Computed values

| Compound | Case | Theory | Remark | Transition level above valence band of In0.5Ga0.5As (+2/+1) [eV] |
|---|---|---|---|---|
| As_Al defect near the Al2O3/In0.5Ga0.5As(001) interface with cation termination | 5.8 Å into the amorphous Al2O3 from interface 1, the upper cation-terminated (001) face of In0.5Ga0.5As against Al2O3, at a site bonded to 5 O | r2SCAN | one site in one model; one charge is only metastable; the same calculation in HSE06 missed its lab check | 0.25 |